Simulation summary

Formula	Symmetry	Functional	Density of states within about 0.2 eV of the Fermi energy [states/eV per atom]
PtSn$_{4}$	Ccce	vdW-DF-C09	0.363
Hf$_{3}$N$_{4}$Zr$_{3}$	Cm	GGA-PBEsol	0.457